Formula	Case	Functional	Remark	Result
decomposition of chemisorbed or physisorbed CH2N to surface-bound CH2 and N on Al/Co-terminated CoAl(110)	-	rev-vdW-DF2	not checked against measurements	ΔE_r (each adsorbed species calculated separately) 0.30 eV
Langmuir–Hinshelwood step SiCl* + H* → HCl* + Si* on Si-terminated tetragonal MoSi2(112)	-	optB88-vdW//rev-vdW-DF2	not checked against measurements; the surface itself rearranges	ΔE_r (each adsorbed species calculated separately) 1.19 eV
clean Mo(110)	reaction Al(iBu)3 → Al(iBu)2* + iBu* (Al(iBu)3 = triisobutylaluminium), 1.54 nm² supercell	RPBE//r2SCAN+rVV10	not checked against measurements	reaction energy to the adsorbed products, relative to the separated reactants -0.76 eV
reaction Al(C2H5)2(EtCp)* → Al(C2H5)(EtCp)* + C2H5* on Al/Ir-terminated IrAl(110)	-	optB88-vdW//rev-vdW-DF2	this method puts whole depositions too far uphill	ΔE_r (each adsorbed species calculated separately) -0.23 eV
hydrogenated amorphous silicon carbonitride (SiCN:H) with 39% H (modelled as Si36N22C28H54)	reaction Si-N + HCl → Si-Cl + H-N of one molecule with one Si-N bond, at one 1.77 Å bond picked for a low transition state, with the attacked Si bonded to 2 N and 2 C, and the leaving N to 1 H and 2 Si at angles of 116° and 118° to the bond	r2SCAN on r2SCAN+rVV10 geometries	the same calculation in r2SCAN+rVV10 missed its lab check on reaction energies; the glass is a bond-switching model; the molecule falls apart with no barrier; the attacked bond doesn't fully break	Δ_rE relative to the infinitely separated molecule and glass, negative if exoergic -0.64 eV
CH3N* → CH3* + N* on the Al-terminated Al3Ta(110) surface	-	r2SCAN+rVV10//rev-vdW-DF2	not checked against measurements	ΔE_r (each adsorbed species calculated separately) 0.42 eV
reaction AlH2(Me-amd)* → AlH(Me-amd)* + H* on Al/Rh-terminated RhAl(110)	Me-amd: N,N'-dimethylacetamidinate	r2SCAN+rVV10//rev-vdW-DF2	this method puts whole depositions too far uphill	ΔE_r (each adsorbed species calculated separately) -0.03 eV
dried a-SiO2 with strained, exposed Si sites and 1.4 free OH/nm²	reaction O-H* + RuO4 → O-RuO3(OH)*, 1.45 nm² supercell	ωB97M-V//r2SCAN+rVV10	not checked against measurements; its electronic state is in doubt; one patch of a glass that a learned potential made; the slab has a lower form	reaction energy to the adsorbed products, relative to the separated reactants 0.54 eV
a-HfO2 (6.7 OH/nm²)	reaction O-H* + Ru(tmm)(CO)3 → O-Ru(CO)3(tmm·H)* (Ru(tmm)(CO)3 = tricarbonyl(trimethylenemethane)ruthenium) at a full inhibitor layer of 3-hexyne (bound by hexyne + H* → C6H11*; 2.5 per nm²), less one molecule per cell,, 1.19 nm² supercell	optB88-vdW//r2SCAN+rVV10	not checked against measurements; one patch of a glass that a learned potential made	reaction energy to the adsorbed products, relative to the separated reactants -0.48 eV
reaction Ir(C2H4)(Cp)* → Ir(Cp)* + C2H4* on Ir(211)	-	r2SCAN+rVV10//rev-vdW-DF2	this method puts whole depositions too far uphill	ΔE_r (each adsorbed species calculated separately) -0.94 eV
the reaction Co(iPr-amd)2* → Co(iPr-amd)* + iPr-amd* on Si-terminated CoSi2(111)	iPr-amd: N,N'-diisopropylacetamidinate	optB88-vdW//rev-vdW-DF2	this method puts whole depositions too far uphill	ΔE_r (each adsorbed species calculated separately) -2.43 eV
dissociation of adsorbed SiFI into SiI* and F* on Si-terminated t-WSi2(112) (tetragonal)	-	r2SCAN+rVV10//rev-vdW-DF2	not checked against measurements	ΔE_r (each adsorbed species calculated separately) -0.35 eV
glassy Al2O3	reaction Al-O + HF → Al-F + H-O of one molecule with one Al-O bond, lowest-lying among such bonds considered	PBE0-D3(BJ) on r2SCAN+rVV10 geometries	the same calculation in r2SCAN+rVV10 missed its lab check on reaction energies; a learned potential made the glass; the search is unsure in glasses with a metal; the attacked bond doesn't fully break	Δ_rE relative to the infinitely separated molecule and glass, negative if exoergic -1.41 eV
the reaction HI* + O* → OH* + I* on Al-terminated Al3Ti(110)	-	rev-vdW-DF2	not checked against measurements	ΔE_r (each adsorbed species calculated separately) -0.71 eV
clean Ru(0001)	reaction Ru(dmbd)(CO)3 → C9H9O3Ru* + H* (by C-H scission; Ru(dmbd)(CO)3 = tricarbonyl(2,3-dimethylbutadiene)ruthenium) at a full inhibitor layer of acetic acid (bound by AcOH → C2H3O2* + ½ H2; 7.6 per nm²), less one molecule per cell,, 1.57 nm² supercell	optB88-vdW//r2SCAN+rVV10	not checked against measurements; a product has no bond to the surface, and might desorb	reaction energy to the adsorbed products, relative to the separated reactants 0.52 eV
bare Cu(111)	reaction [C4H9S]* + Hf(NEtMe)4 → NEtMe* + [C4H9S]Hf(NEtMe)3* (Hf(NEtMe)4 = tetrakis(ethylmethylamido)hafnium) at a full inhibitor layer of butanethiol (bound by BuSH → C4H9S* + ½ H2; 6.1 per nm²), 1.48 nm² cell	r2SCAN+rVV10	not checked against measurements; a product has no bond to the surface, and might desorb; a surface atom is drawn up, over an unknown barrier; the separated products may be too high	energy of the separated products relative to the separated reactants 4.51 eV
the reaction Ir(acac)(CO)* → Ir(acac)* + CO* on Si-terminated IrSi(011) (axes b < a < c)	acac: acetylacetonate	rev-vdW-DF2	this method puts whole depositions too far uphill	ΔE_r (each adsorbed species calculated separately) 1.07 eV
clean W(110)	reaction SiMe3(OMe) → SiMe3* + OMe* (SiMe3(OMe) = methoxytrimethylsilane), 1.13 nm² supercell	optB88-vdW//r2SCAN+rVV10	not checked against measurements	reaction energy before product desorption, relative to the separated reactants, with the surface annealed -1.70 eV
Cl-terminated Si(100)-(2×1), one Cl per dimer atom	etch step (*Si)2(*SiCl)SiCl + Cl(g) → (*Si)(*SiCl)SiCl2 + *Si• (Cl• breaking the Si-Si back bond), 1.18 nm² surface cell	RPBE//r2SCAN+rVV10	not checked against measurements; its electronic state is in doubt; other bonds change too; without the halogen atom's spin-orbit coupling	ΔE_rxn (separated reactants → product) -0.69 eV
the reaction CHC* → C2* + H* on Si-terminated PtSi(011) (axes b < a < c)	-	optB88-vdW//rev-vdW-DF2	not checked against measurements	ΔE_r (each adsorbed species calculated separately) 0.93 eV
surface reaction Al(CH3)2Cl* + CuI* ⟶ Al(CH3)2ClI* + Cu* on the Al-terminated (001) slab of θ-phase CuAl2	-	RPBE//rev-vdW-DF2	this method puts whole depositions too far uphill; the surface itself rearranges	ΔE_r (each adsorbed species calculated separately) 0.36 eV
2×1-reconstructed clean Si(001) surface at +3.0% biaxial in-plane strain	reaction As (second layer) + Si (top layer) → As (top layer) + Si (second layer) (direct exchange between the top two layers; the two bonded atoms swap places directly, with no adatom or vacancy to help), 2.51 nm² surface cell	r2SCAN+rVV10	not checked against measurements; a bare dimer is flat rather than buckled in some state; a structure isn't fully relaxed; its electronic state is in doubt; on this stretched face a flat dimer may be lower	reaction energy ΔE -0.90 eV
reaction RhO(Cp)* → RhO* + (Cp)* on Rh(211)	-	r2SCAN+rVV10//rev-vdW-DF2	this method puts whole depositions too far uphill; a bond is so stretched that an adsorbate may be little more than its pieces; the slab's lower magnetic state isn't used	ΔE_r (each adsorbed species calculated separately) -0.03 eV
Ta(110) with a terrace Cl density of 0.8 per nm²	etch step *TaCl4 + *Cl → TaCl5(g) (the Ta is an adatom, and takes Cl from the terrace), 1.23 nm² surface cell	RPBE//r2SCAN+rVV10	not checked against measurements; its electronic state is in doubt; the initial surface has a lower form	reaction energy with the product kept adsorbed in its lowest-energy geometry found 0.40 eV